First-principles data

formula; space group; system; theory; result
ZnWN2; P63mc; temperature: 300; Boltzmann equation in PET-MAD, on a structure that the potential relaxed and DFT didn't; "wave-like tunneling fraction of κL at room temperature from the Boltzmann transport equation with a machine learning potential 0.19 %; relative weight of the four-phonon channel in the scattering of phonons that carry heat, from MLIP-based Boltzmann transport at room temperature 9.8 %; cutoff MFP giving half of the total lattice thermal conductivity at room temperature by the BTE with a machine-learned force field 73.2 nm; phonon thermal conductivity along a at room temperature from the BTE with MLIP force constants 53.05 W m-1 K-1; b-axis lattice thermal conductivity at room temperature (machine-learned interatomic potential, phonon BTE) 53.05 W m-1 K-1; c-axis lattice thermal conductivity at room temperature from the Boltzmann transport equation with a machine-learned potential 16.69 W m-1 K-1"
AgGaTeS; Pna21; -; r2SCAN meta-GGA; formation energy per atom -0.47 eV per atom
Sr2AlRhO6; P63/mmc; -; r2SCAN meta-GGA; "lowest plasma energy ħω_p over all polarisations 0.64 eV; Ep,mid/Ep,max of the three principal plasma energies 1; integrated solar absorptance A_sol of an optically flat surface 80 %; visible light transmittance of a film 200 nm thick 11 %; localised surface plasmon Q factor (−ε1/ε2) for 555 nm light 0.00; R at 555 nm 9 %"
Pd2AgSi3Sb2P6; I-42m; (001) surface; DFT (PBEsol); surface formation energy 0.73 J m-2